Simulation summary

Within HSE, Ta₃Co₂Cu [P4/mmm, #123] is found to have an electronic density of states near the Fermi level (within about 0.4 eV) of 0.705 states/eV per atom.